First-principles data

Within r2SCAN+rVV10, Ag2HgF6 (P-1, no. 2) is found to have a net magnetic moment of 0.0 μB/atom.
Within r2SCAN+rVV10, Sr2CaGeN (P4/mmm) is found to have a net magnetic moment of 0.0 μB/atom.